r²SCAN predicts that the (10-10) surface of Mo2GaC MAX phase (space group P63/mmc) (10.5 Å film) has an average nearest-neighbour interatomic distance of 2.225 Å, a film thickness (nucleus to nucleus) of 9.251 Å and a minimum atomic pair distance r_min of 2.026 Å. GGA-PBEsol predicts that orthorhombic Ni5ZrB2 (space group No. 71) has a bulk modulus B0 of 242 GPa. HSE gives monoclinic TiSc5As6 (space group No. 12) a density of electronic states g(E) within roughly 0.4 eV on either side of the Fermi level of 0.219 states/eV per atom. HSEsol gives Cd substituting for Mg in Mg2Sc2Ag3Zn (space group P-4m2) (25% Cd) a density of electronic states g(E) within roughly 0.4 eV on either side of the Fermi level of 0.462 states/eV per atom. r2SCAN+D3(BJ) predicts that a neutral native O interstitial (O_i) in rhombohedral WSn3Cd3O12 (space group No. 146) (simulation box of 38 atoms) has a theoretical max. energy gap near EF of 2.285 eV and a theoretical energy separation between the highest filled and lowest empty states of 2.285 eV. GGA-PBEsol predicts that the (010) surface of Cd4HgS4Se (space group Imm2) (4.2 Å film) has an IP of 5.60 eV. HSE predicts that cubic Zn2ZrY (110) (space group No. 225) (4.8 Å thick) (remark: doubtful: the average over energy may be far from the value at the Fermi level itself, and can even change the other way) has a density of electronic states g(E) within roughly 0.2 eV on either side of the Fermi level of 0.687 states/eV per atom. r²SCAN predicts that monoclinic Ti2Hf2P5 (space group No. 12) has an avg. distance from Ti to its 6 NNs of 2.522 Å and an avg. distance from Hf to its 6 NNs of 2.573 Å. sX-LDA predicts that rhombohedral YKTe2 (space group No. 166) has a theoretical smallest direct gap of 2.665 eV. LDA gives orthorhombic ordered Ga0.2Al0.8P0.2Sb0.8 (space group No. 44) a theoretical smallest direct gap of 0.400 eV. r²SCAN gives a neutral vacant Ni site (Va_Ni) (12-fold site) in tetragonal InNi5V (space group No. 123) (simulation box of 28 atoms) an average outward movement of the atoms coordinating the defect site of -0.042 Å and a maximum host-atom displacement of 0.043 Å. HSE06@PBE gives the (010) surface of InGa3P2As2 (space group Cm) (8.0 Å film) a theoretical smallest direct gap of 2.107 eV.